Task: estimate the transition-state theory on r2SCAN+rVV10 result for the reaction HfCp(NMe2)3 → C11H22HfN3* + H* (by C-H scission; HfCp(NMe2)3 = (cyclopentadienyl)tris(dimethylamido)hafnium) at a full inhibitor layer of trimethoxy(phenyl)silane (bound by SiPh(OMe)3 → SiC9H13O3* + ½ H2; 1.3 per nm²), less one molecule per cell, on bare W(110) (1.48 nm² cell, gas at 10 Pa) (remark: not checked against measurements; a spectator ligand has slipped on or left its metal; an unconfirmed saddle; with estimated vibrations).
Answer: log10 of the reverse rate constant in s⁻¹ (250 °C) 1.4